- Cd1 Hg1 Se5 Zn3 in #44, +3% biaxial strain in the (001) plane: Stillinger-Weber (force field) E_strained − E_unstrained 12.98 meV atom⁻¹, mean biaxial stress (tension positive) 2.725 GPa
- Al1 Pd2 Sn1 in #14, -2.4% uniaxial strain along [001], other dimensions held: r2SCAN+D3(BJ)-ATM uniaxial stress σ (positive in tension) -5.035 GPa